First-principles data

According to PET-OMat-S (machine-learned potential), Lu6GaAlC2 (space group P4/mmm, tetragonal) has a mean atomic volume of 21.1 A^3/atom.
According to DFT-PBEsol, beta-copper pyrophosphate (space group C2/m, monoclinic) has a calculated VBM–CBM gap of 0.00 eV.
According to DFT-r2SCAN, PbSnBr2I2 (space group Pm, monoclinic) has a m_e* of 0.45 m0.
According to DFT-r2SCAN, TaNb5C2N4 (space group C2/m) (-0.8% biaxial strain in the (010) plane) has a DOS within ~0.4 eV of E_F of 0.334 states/eV per atom, a total energy per atom referenced to zero strain of 2.694 meV atom⁻¹ and a ⟨σ_∥⟩ (tension positive) of -4.828 GPa.
At the DFT-PBEsol level, KBO2 (potassium metaborate) (space group Fd-3m, cubic) shows a crystallographic density D_x of 3.371 g/cm^3, a mean nearest-neighbour (NN) spacing of 1.825 Å, a unit-cell parameter a of 6.860 Å and a mean distance d_avg of the 4 nearest atoms from the B site of 1.485 Å. In experiments on KBO2 (R-3c), the density is 2.3 g/cm³ (298 K).
According to DFT-PBE, Zn3Bi2 (space group Pn-3m, cubic) (remark: doubtful) has a DOS within ~0.2 eV of E_F of 0.315 states/eV per atom.
According to DFT (LDA), HfTiV2O8 (space group Imm2, orthorhombic) has a heat of formation of -3.14 eV atom⁻¹.
At the SevenNet-0 (machine-learned potential) level, NaBiTi2O6 (space group P4mm) (at 8 GPa) shows a mean atomic volume of 11.7 A^3/atom.